First-principles data

## the reaction Al(EtCp)I2* → Al(EtCp)I* + I* on Al/Co-terminated CoAl(110)
harmonic transition-state theory on r²SCAN+rVV10//rev-vdW-DF2 results
remark: the same calculation in rev-vdW-DF2 missed its lab check on barriers; the barrier may be far too high, as the path may not begin at the reactant's lowest pose; the slab's lower magnetic state isn't used
log10 of the backward rate constant in s⁻¹ (300 °C, per site at unit coverages): 4.8
log10 of the reaction probability per collision from the gas (300 °C): 0.0

## Os in P6$_3$/mmc, hexagonal, freestanding (10$\bar{1}$0) thin film (t = 0.71 nm), atomic layers: 6, termination: Os (both surfaces), as-cut outer layer spacing: 0.79 Å
RPBE on rescaled r²SCAN geometries results
remark: not checked against measurements
excess energy over the bulk crystal (0 K): 0.790 eV/atom
excess energy per nominal surface area (0 K): 3.15 J/m²

## bare W(110), band of the in-plane vibration of H bonded to three W (the lower in wavenumber of 2 such; 2 modes per cell) at the reacting site after the step H2 → H* + H* (H2 dissociates at a bond to H), 1.1 nm² cell
DFT (PBEsol) results
remark: such values missed their lab check in r2SCAN+rVV10; the product may have lower forms
harmonic wavenumber (intensity-weighted mean): 795 cm-1

## phosphosilicate glass with one P to eight Si (modelled as Si32P4O74), reaction P-O + H2O → P-OH + H-O of one molecule with one P-O bond, at one 1.57 Å bond picked as typical, with the attacked P bonded to 4 O, and the leaving O to 1 P and 1 Si at an angle of 132° to the bond, at the transition state
r²SCAN+rVV10 results
remark: the glass is a bond-switching model; the highest of 2 saddles; the H passes by way of another atom; a higher saddle may lie on the way
imaginary wavenumber with the rest of the glass held still: 806 cm-1
distance from the attacked P to the leaving O: 1.61 Å
distance from the attacked P to the molecule's O: 2.01 Å
distance from the molecule's O to the transferred H: 1.35 Å
distance from the leaving O to the transferred H: 3.23 Å

## Br⁻ + ZrCl dissociation channel of isolated ZrClBr⁻
ωB97M-V//ωB97X-D3(BJ) results
remark: not checked against measurements; a ground state's spin is unsure
dissociation energy at 0 K: 2.99 eV

## indium gallium oxide (amorphous, 2 In per 1 Ga), O atom (bonded to 1 In and 2 Ga; 2.25 Å from the defect) at interstitial H (charge +1; as a hydroxyl; nearest metals Ga at 2.4 Å, In at 2.7 Å, Ga at 2.8 Å, Ga at 3.0 Å and In at 3.2 Å)
HSE06 on r²SCAN geometries results
remark: such values missed their lab check; a learned potential made the glass
quadrupole coupling C_Q of ¹⁷O: 6.36 MHz

## amorphous In-Ga-Zn oxide (In:Ga:Zn = 3:2:1), O atom (bonded to 3 In and 1 Zn; 2.73 Å from the defect) at an O vacancy (charge 0; the missing O was bonded to 3 In and 1 Ga; nearest metals Ga at 1.4 Å, In at 1.8 Å, In at 2.3 Å, In at 2.9 Å and Ga at 3.7 Å)
DFT (r2SCAN) results
remark: such values missed their lab check; a learned potential made the glass; the structure isn't a minimum in HSE06
quadrupole coupling C_Q of ¹⁷O: 4.03 MHz
field-gradient asymmetry η: 0.56

## an adatom of Se on the S face on free-standing monolayer MoSSe (Janus 2H)
r²SCAN+rVV10 results
remark: not checked against measurements
binding energy of the free neutral atom to the sheet (positive if bound): 1.53 eV

## alpha-Al$_2$O$_3$ in R$\bar{3}$c, rhombohedral, Cl$_\text{O}$-V$_\text{Al}$ pair, charge +1, spin 1/2, about C1 symmetry, nucleus: O with 3 Al at 1.88 to 1.92 Å, with the most spin
DD-PBE0 on HSE06 geometries results
remark: the ground state is unsure
isotropic ¹⁷O hyperfine coupling a: -80.7 MHz
axial ¹⁷O hyperfine coupling b (A∥ = a + 2b): -115 MHz
quadrupole coupling eQVzz/h of ¹⁷O: -11.8 MHz
net spin on the atom (in its Voronoi cell): 0.706 electrons

## initially bare Si(100), with buckled dimers (p(2×2)), then modified (added F: 6.8 per nm²), recoil ejection of SiF from the surface, kick along the outward normal to the group SiF as a whole, which has 3 Si-Si bonds to the surface and whose Si lies 1.51 Å below the highest atom, 1.18 nm² cell at 0 K, one trajectory after a recoil of 8.498 eV
r²SCAN molecular dynamics results
kinetic energy of the SiF along the normal (at 102.99 fs): 1.10 eV
kinetic energy of the SiF along the normal (at 125.84 fs): 0.88 eV

## V_O near the a-Al$_2$O$_3$/a-InGaZn$_4$O$_7$ interface, depth in a-Al$_2$O$_3$ = 0.1 Å, relative to interface 1
HISS results
remark: one site in one model; a metastable level in HSE06; the same calculation in HSE06 missed its lab check
transition level above valence band of amorphous InGaZn4O7 (+1/0): 2.85 eV

## hydroxylated α-cristobalite SiO$_2$(101) (single silanols, 4.9 OH/nm²), Hf atom (in C8H19HfN2; bonded to 2 N and C, and to 2 O of the surface) of the adsorbed product of the step O-Hf(NEt2)3* → O-Hf(NEt2)(NEtCHMe)* + HNEt2 (earlier: Hf(NEt2)4 binds at O-H and loses NEt2 as HNEt2), surface concentration Γ = 0.61 nm⁻²
PBEsol ΔSCF on r²SCAN+rVV10 geometries results
remark: its lab check passed, but had no case like this; its calibration, in a metal, may not carry over; the product may have lower forms; less sure for a transition metal in a compound
core-level Hf 4f7/2 binding energy (from the vacuum level of the adsorbate-free surface, calibrated to one measured line): 20.50 eV

## intermediate in the aqueous cleavage of the Si-O bond of SiH3-OSiH3 (a cluster model of hydrogen silsesquioxane) by HF2⁻, 3 further explicit waters, etchant at 1 mol/L, associative path; at this point: adduct
B3LYP-D4/C-PCM results
Si-O distance (bond to the leaving group): 1.819 Å
Si-F distance (new bond): 1.837 Å
angle between the new bond and the bond to the leaving group: 177 degrees

## bare a-InGaZnO$_4$ surface, surface Zn atom (bonded to 2 O, and to C of the adsorbate; 1.4 Å below the adsorbate-free surface's top heavy atom) beside the adsorbed product of the step AlMe2* → AlMe* + Me* (earlier: AlMe3 monomer dissociates at its bond to Me), surface concentration Γ = 0.86 nm⁻²
r²SCAN ΔSCF on r²SCAN+rVV10 geometries results
remark: its lab check passed, but had no case like this; one small patch, and a learned potential made the glass; its calibration, in a metal, may not carry over; the product may have lower forms
core-level Zn 2p3/2 binding energy (from the vacuum level of the adsorbate-free surface, calibrated to one measured line): 1027.49 eV

## O interstitial in an o-phase Hf$_{0.5}$Zr$_{0.5}$O$_2$ MIM capacitor (W(001) electrodes), distance to the outermost electrode plane 1.6 Å, interface 2, sheet density 7.5×10¹³ cm⁻²
LAK results
remark: one site in one model; only its sign was checked against measurements
shift of the electron barrier (positive if the effective work function rises): 0.00 eV

## amorphous Ga-Zn oxide (Ga:Zn = 2:1), Ga atom (neighbours O at 1.83, 1.85 and 1.89 Å; H at 2.00 Å; nearest metal Ga at 3.06 Å; 1.64 Å from the defect) at an O vacancy holding one H (charge 0; as H on metal; the missing O was bonded to 3 Ga; nearest metals Ga at 1.6 Å, Ga at 2.1 Å, Ga at 2.1 Å, Zn at 3.4 Å and Ga at 3.5 Å)
DFT (r2SCAN) results
remark: a learned potential made the glass; this form is never the stable one in HSE06
net s spin on the atom (in its PAW sphere): 0.055 electrons
net p spin on the atom (in its PAW sphere): 0.060 electrons
net d spin on the atom (in its PAW sphere): 0.008 electrons

## NiAl in Pm$\bar{3}$m, cubic, freestanding (111) thin film (t = 1.07 nm), 13 atomic layers, Al-terminated on both sides, ordered N adlayer of 7.1 atoms/nm² on the top surface, T = 300 K, transport along [10$\bar{1}$]
PBEsol on rescaled r²SCAN geometries results
remark: not checked against measurements
ballistic conductance per width: 7.47 G₀/nm
ballistic conductance per cross-sectional area: 0.539 ×10¹⁵ S/m²
ratio to the bulk's ballistic conductance per area: 0.522
ratio to the bulk's conductivity (at the same constant relaxation time): 0.308
ratio to the clean film's ballistic conductance (along the same crystal direction): 0.788

## aqueous cleavage of the Si-N bond of SiH(NH2)2-NHSiH3 (a cluster model of hydrogen-rich nitride or polysilazane) by F⁻, 3 additional explicit H₂O, etchant at 1 mol L⁻¹, associative reaction path
PBE0-D3(BJ)/SMD//B3LYP-D4 results
remark: this method missed its lab check; ωB97M-V's Si-N barriers are far below those from measured etch rates
Gibbs energy barrier at 25 °C (largest rise from the reactants or any minimum reached first): 71.8 kJ/mol
log10 of the Eyring rate per bond in s⁻¹ (25 °C, 1 mol/L of etchant): 0.2

## clean NiSi(010) (Pnma setting, b the shortest axis), Cl atom (bonded to Si, and to Ni of the surface) of intact adsorbed SiH3Cl, surface concentration Γ = 0.89 nm⁻²
r²SCAN+rVV10 results
remark: the thin slab distorts; the surface is metastable, as it has a lower form; partly dissociated, with a bond stretched by over 18%; at best metastable, as a reacted form is lower
bond length Cl-Si: 2.48 Å
bond length Cl-Ni (to the surface): 2.31 Å
height above the adsorbate-free surface's top heavy atom: 2.1 Å

## (010) YF$_3$, reaction Y(NH3)* + NH3(g) → Y(NH3)2* at a top Y atom (originally bonded to 8 F), lateral cell area of 1.66 nm²
RPBE//r²SCAN+rVV10 results
remark: not checked against measurements; a state may be metastable
reaction energy of the ligand's uptake: 0.67 eV

## MoO$_2$Cl$_2$ adsorbate on non-crystalline HfO$_2$ with an areal density of 6.7 OH groups per nm², associative (non-dissociative) adsorption at 0.84 nm⁻²
r²SCAN+rVV10 results
remark: one small patch, and a learned potential made the glass
net Bader charge on the adsorbate: -0.22 e
vacuum level shift on adsorption: 0.81 eV

## homonuclear pair of neutral zinc atoms in isolation, lowest-lying state found, rV(r)/(Z_1Z_2) in atomic units
scalar-relativistic r²SCAN results
remark: not checked against measurements
screening function (1.2 Å apart): 0.00363
screening function (1.3 Å apart): 0.00253
screening function (1.4 Å apart): 0.00179
screening function (1.5 Å apart): 0.00127
screening function (1.6 Å apart): 0.000894
screening function (1.8 Å apart): 0.000442

## the gas-phase ion-pair formation e⁻ + Sb(SH) → Sb⁺ + SH⁻ + e⁻
B2GP-PLYP-D3(BJ)//ωB97X-D3(BJ) results
remark: not checked against measurements; an atom's spin-orbit lowering may be too small
thermochemical threshold energy at 0 K: 8.77 eV

## AlAs, W$_\text{Al}$ defect, 1 × 10^20 defects per cm^3, each with charge +1 and 2 unpaired electrons, no phonon scattering by free carriers
HSE06 (partly with r²SCAN force constants) + T-matrix and Boltzmann transport results
remark: the same calculation in r2SCAN missed its lab check on dopants that give free carriers; leaves out scattering by the defect's spin or reorientation
lattice thermal conductivity at 300 K (with only the defect's mass change): 32.5 W/(m K)